Calculated properties

Task: estimate the PBEsol in Quantum ESPRESSO on r²SCAN+rVV10 geometries result for a shorted capacitor of polar (Pca21) Hf0.5Zr0.5O2 (001) between W-ended WN(0001) electrodes (8 cation planes thick, ordered alloy, NiAs-type WN strained to fit the film, abrupt single-domain model, polarization counted from cubic fluorite) (remark: not checked against measurements; the electrode is strained by up to 7.2%; sensitive to spin).
Answer: out-of-plane electric field in the film (negative when opposite to the polarization) 0.8 MV/cm

Q: What does LDA on r²SCAN+rVV10 geometries give for a polar o-phase (Pca21) Hf0.5Zr0.5O2 (111) layer between two grounded Pt (111) contacts (6 cation planes thick, ordered alloy, fcc Pt strained to fit the film, abrupt single-domain model, polarization counted from cubic fluorite, with 1/2 N added for each outermost cation at its top interface, polarized away from the top interface) (remark: not checked against measurements; an electrode reconstructed)?
A: The out-of-plane electric field in the film (negative when opposite to the polarization) is -2.7 MV/cm.

Q: What does TASK on r²SCAN+rVV10 geometries give for a shorted capacitor of wurtzite AlN (0001) between Pt(111) electrodes (8 cation planes thick, fcc Pt strained to fit the film, abrupt single-domain model, with 1/3 N removed for each outermost cation at its top interface, polarized toward the top interface) (remark: not checked against measurements; an electrode reconstructed)?
A: The out-of-plane electric field in the film (negative when opposite to the polarization) is -13.4 MV/cm.

Q: What does PBEsol on r²SCAN+rVV10 geometries give for a shorted capacitor of monoclinic (P21/c) HfO2 (001) between RuAl(110) electrodes (8 cation planes thick, clamped to the polar phase's lattice, twofold axis a along the polar phase's long axis, CsCl-type RuAl strained to fit the film, abrupt single-domain model) (remark: not checked against measurements)?
A: The magnitude of E⊥ in the film is 0.3 MV/cm.

Q: What does RPBE on r²SCAN+rVV10 geometries give for a shorted capacitor of wurtzite Al0.67Sc0.33N (0001) between Ti-ended TiN(111) electrodes (8 cation planes thick, ordered alloy with zigzag chains of the rarer cation, rock-salt TiN strained to fit the film, abrupt single-domain model, with Mo in place of the metal of the electrode's first plane at its top interface, polarized away from the top interface) (remark: not checked against measurements; the electrode is strained by up to 5.6%; an electrode reconstructed)?
A: The out-of-plane electric field in the film (negative when opposite to the polarization) is 4.5 MV/cm.